First-principles data

HSE06 ΔSCF on r²SCAN+rVV10 geometries predicts that a surface Hf atom (bonded to 6 O, and to Co of the adsorbate; 1.1 Å below the adsorbate-free surface's top heavy atom) beside intact adsorbed CoCp(CO)2 on clean monoclinic HfO₂(1̄11) slab (coverage 0.76 per nm²) (remark: its lab check passed, but had no case like this; its calibration, in a metal, may not carry over; less sure, as electrons probably drifted into a level that the hole pulls down; less sure for a transition metal in a compound) has a Hf 4f7/2 BE (vs. E_vac of the adsorbate-free surface, one-point calibration to experiment) of 21.58 eV.
r²SCAN ΔSCF gives Cu on Ga's site next to a vacancy of As in zinc-blende GaAs in F-43m (charge +1, atom: Ga with 3 As at 2.39 to 2.40 Å, 3.0 Å from the defect) (remark: such values missed their lab check, which had only other elements; one k-point can split like atoms by about 0.3 eV) an initial-state component of the gallium 2p XPS chemical shift, referenced to the defect-free host of 0.87 eV.
optB88-vdW on rev-vdW-DF2 geometries predicts that an ordered monolayer of the phosphonic acid C11H26NO3P (R-PO(OH)2 → RPO3H* + ½ H2, R = 11-aminoundecyl) on bare TiN(100) (3.2 molecules per nm², 2 per cell) (remark: not checked against measurements; noisy by about 0.05 eV) has a work function of the unfunctionalized surface of 3.19 eV.
LC-ωPBE-D3(BJ)/SMD//B3LYP-D4 predicts that aqueous Si-N bond cleavage of Si(NH₂)₂-NH in the Si(NH₂)₂NH(SiH₂NH)₃ ring (silicon nitride cluster model) by water (3 further explicit waters, in pure water, associative path) (remark: this method missed its lab check; the change with temperature is unreliable; ωB97M-V's Si-N barriers are far below those from measured etch rates) has a lg(k/s⁻¹) per bond from Eyring theory in pure H2O at 80 °C of -0.3 and a lg(k/s⁻¹) per bond from Eyring theory in pure H2O at 160 °C of 0.4.
DFT-PBEsol predicts that a substitutional silicon impurity at the Σ5 (310)[001] symmetric tilt grain boundary in face-centered cubic copper (one Si atom per 0.20 nm² of boundary, pulled along its normal at 0 K with the lateral lattice held, 40-site bicrystal 3.6 Å across at its narrowest with boundaries 12 Å apart) (remark: not checked against measurements; too small to tell from the scatter between runs) has a relative difference in ideal tensile strength (segregated minus clean boundary) of -0.9 %.
HSE06 ΔSCF on r²SCAN+rVV10 geometries gives an Al atom (in CH3AlCl; bonded to C and Cl, and to Br of the surface) of reacted AlMe2Cl (split into CH3AlBrCl (with Br from the slab, with no bond to the surface) and CH3 (on Si)) on Si(100)-(2×1) with the dangling bond of every dimer atom saturated by one Br (coverage 0.85 per nm²) (remark: its lab check passed, but had no case like this; its calibration, in a metal, may not carry over; other products may be lower) an Al 2p3/2 BE (vs. E_vac of the adsorbate-free surface, one-point calibration to experiment) of 79.57 eV.
DFT-r2SCAN predicts that H-decorated P_Si near the (001) Si–Si₄O₅N₂ interface (3.5 Å into the Si from interface 1) (remark: one site in one model; its depth differs with its charge; not checked against measurements) has a binding energy relative to an isolated H atom with the Fermi level at the Si valence band maximum (positive = bound) of 1.54 eV, a H binding energy with respect to the isolated atom, Fermi energy at the centre of the Si band gap (positive if binding is favourable) of 1.77 eV and a binding energy referenced to a single H atom in vacuum (n-type limit with E_F at the Si CBM, positive for exothermic binding) of 2.14 eV.
r²SCAN+rVV10 gives indium-doped GaN, hexagonal BN-like polymorph with planarity enforced, 8.33% cation-site doping (clamped to the wurtzite phase's (0001) plane at +2% biaxial strain, one quasi-random Ga44In4N48 cell) a mean Bader charge on Ga atoms of 1.70 e, a mean Bader charge on In atoms of 1.65 e and a mean Bader charge on N atoms of -1.70 e.
PBE0-D3(BJ)/SMD//B3LYP-D4 with 12 explicit outer waters predicts that aqueous [V(NH₃)(H₂O)₅]³⁺ + e⁻ → [V(NH₃)(H₂O)₅]²⁺ (remark: the method's mean absolute error on like measurements is 0.19 V) has a standard redox potential (vs. SHE) of -0.08 V.
r²SCAN+rVV10 on r²SCAN geometries gives cleavage along the (001) plane of orthorhombic PtSi in Pnma (MnP-type structure, axes b < a < c, cut between atomic planes 0.98 Å apart, with Si outermost on both sides) (remark: not checked against measurements; in r2SCAN the structure is unstable, or nearly so, even before it's strained) a relaxed work of separation W_sep in the 1×1 surface cell (both surfaces combined) of 3.76 J m⁻², a rigid W_sep (both faces together, unrelaxed) of 4.23 J m⁻² and a maximum traction under rigid separation (estimated at the r2SCAN peak-traction opening) of 28.0 GPa.
r²SCAN+rVV10 gives a surface Si atom (bonded to 3 N, and to O of the adsorbate; 0.2 Å below the adsorbate-free surface's top heavy atom) beside reacted HCOOH (split into OH (on Si) and CHO (on N and Si)) on bare (0001)-oriented β-Si₃N₄ surface (coverage 0.67 per nm²) (remark: the surface is metastable, as it has a lower form; other products may be lower) a smallest bond length d(Si–N) of 1.72 Å, a maximum Si–N bond length of 1.82 Å and a length of the Si-O bond to the adsorbed species of 1.60 Å.
PBEsol + Landauer transport gives Ag at the Σ11 (113)[1-10] symmetric tilt grain boundary in fcc Rh (substituting for Rh, 1.19 solute atoms per nm²) (remark: the same calculation in r2SCAN missed its lab check on pure metals' clean boundaries; may not be converged) an additional specific resistance due to the solute of 0.046 fΩ m², an area-specific resistance of 0.247 fΩ m², an electron reflection coefficient R (mean) of 36.7 % and a G/A (Landauer) of 1.486 ×10¹⁵ S/m².
optB88-vdW//rev-vdW-DF2 predicts that the reaction acac* → CH3C(O)CHC(CH2)O* + H* on Al/Cu-terminated θ-CuAl2(101) (acac: acetylacetonate) (remark: not checked against measurements) has a reaction energy for separately adsorbed reactants and products of 0.16 eV.
RPBE//r²SCAN+rVV10 predicts that the reaction H2O(g) → O(surface) + H2(g) on CoSi₂(111) with an Si-Co-Si surface trilayer, originally bare, with an adsorbed O density of 24.6 atoms nm⁻² (1.10 nm² cell) (remark: not checked against measurements; a rebuilt layer, which a real surface needn't reach; the slab may be too thin) has an average reaction energy from zero to this coverage of -1.15 eV.
r²SCAN+rVV10 predicts that a free-standing (001) film of 6 cation layers cut from monoclinic (P21/c) Hf0.5Zr0.5O2 (Hf and Zr in alternate planes, 2×1 cell, bare, doped with 1 Mg for Hf and 1 O vacancy per 53 Å² cell, dopants in the outermost cation layer at the face with the lower vacuum level before doping) (remark: not checked against measurements) has a mean Δ bond vector, doped vs undoped, cation layer 1 from the face with the higher undoped vacuum level of 0.01 Å, a mean Δ bond vector, doped vs undoped, cation layer 2 from the face with the higher undoped vacuum level of 0.01 Å, a mean Δ bond vector, doped vs undoped, cation layer 3 from the face with the higher undoped vacuum level of 0.02 Å, a mean Δ bond vector, doped vs undoped, cation layer 4 from the face with the higher undoped vacuum level of 0.05 Å, a mean Δ bond vector, doped vs undoped, cation layer 5 from the face with the higher undoped vacuum level of 0.16 Å and a mean Δ bond vector, doped vs undoped, cation layer 6 from the face with the higher undoped vacuum level of 0.69 Å.
DFT-r2SCAN gives Ru in Fm-3m (in shear on (110) along [1-10], other stresses relaxed) (remark: past the first instability in r2SCAN) a lowest vibrational frequency of a small supercell strained 14% in shear (rigid translations removed, imaginary shown as negative) of -2.62 THz and a lowest vibrational frequency of a small supercell strained 24.5% in shear (rigid translations removed, imaginary shown as negative) of -5.62 THz.